pyrochlore Ru2Nd2O7, (111)-oriented surface; r2SCAN; γ_surf: 1.09 J/m2
Ga2CuTi (No. 123), (111)-oriented surface; r2SCAN+rVV10; γ_surf: 1.93 J/m2
CdBa3O (No. 140), (101)-oriented surface; r2SCAN+rVV10; γ_surf: 0.58 J/m2
AgLa4Te3 (No. 13), (10-1)-oriented surface; r2SCAN+rVV10; γ_surf: 0.65 J/m2
PtScSr (No. 129), (001)-oriented surface; r2SCAN; γ_surf: 0.32 J/m2
Hg7In32CrSe24 (P1), (010) surface; r2SCAN+rVV10; γ_surf: 0.42 J/m2
tetragonal TiCaO3 perovskite, (310)-oriented surface; r2SCAN+rVV10; γ_surf: 1.51 J/m2
ZnIn2GeO6 (R3), (11-26) surface; r2SCAN; γ_surf: 1.34 J/m2
PtW (No. 227), (110)-oriented surface; r2SCAN; γ_surf: 2.35 J/m2
Bi3Se4 (No. 166), (0001)-oriented surface; r2SCAN+rVV10; γ_surf: 0.16 J/m2
Sn2Sr3O7 (No. 63), (100)-oriented surface; r2SCAN; γ_surf: 0.83 J/m2
Cu3RhMg2 (No. 166), (20-25)-oriented surface; r2SCAN+rVV10; γ_surf: 1.72 J/m2